Simulation summary

At the HSE06 on r2SCAN+rVV10 geometries level, a free-standing (110) film of 6 cation layers cut from tetragonal (P42/nmc) HfO2 (indexed on a 3.6 × 3.6 × 5.2 Å cell, with 1 × (3 O replaced by 2 N) on each face per 26 Å² cell) (remark: not checked against measurements; it may have no barrier to the lower form; only metastable; the k-mesh can miss a band edge) shows an ionisation potential averaged over the two faces of 7.56 eV, a mean of the top- and bottom-surface EAs of 3.34 eV and a calculated VBM–CBM gap (counting any surface states) of 4.22 eV.

According to HSE06 on r2SCAN+rVV10 geometries, a free-standing (100) film of 8 cation layers cut from tetragonal (P42/nmc) ZrO2 (indexed on a 3.6 × 3.6 × 5.2 Å cell, bare) (remark: not checked against measurements; the film left that phase as it relaxed, and what it became depends on the search; the k-mesh can miss a band edge) has an ionisation potential averaged over the two faces of 6.69 eV, a mean of the top- and bottom-surface EAs of 1.59 eV and a calculated VBM–CBM gap (counting any surface states) of 5.10 eV.

According to one-shot HSE06 on r2SCAN+rVV10 orbitals and geometries, an isolated slab with 6 metal-atom layers built from bulk ferroelectric Pca21 Hf0.5Zr0.5O2 in the (010) orientation (polar axis c, Hf and Zr in alternate planes, 1×2 cell, bare) (remark: not checked against measurements; it may have no barrier to the lower form; only metastable; the k-mesh can miss a band edge) has an ionisation potential averaged over the two faces of 8.14 eV, a mean of the top- and bottom-surface EAs of 2.79 eV and a calculated VBM–CBM gap (counting any surface states) of 5.35 eV.